the aqueous equilibrium C2H9N2⁺ ⇌ C2H8N2 + H⁺, ligand, in any protonation state: ethylenediamine / r2SCAN-D4/SMD//B3LYP-D4 with no outer waters and a literature proton hydration energy (remark: the same calculation in ωB97M-V/SMD missed its lab check; the method's mean absolute error on like measurements is 3.4 log units) / pKa at 25 °C: 10.3